r2SCAN+rVV10 run on one Ne atom on free-standing monolayer 1H-MoS2 with two neighbouring S vacancies in the upper face, at the transition state for passing through (remark: bonds of the sheet break open; new bonds form within the sheet) finished: widening of the opening (mean in-plane move of the nearest Mo atoms away from the guest) = 1.07 Å, largest displacement of an atom of the sheet = 1.20 Å, deformation energy of the sheet = 5.43 eV, net spin moment = 0.00 μB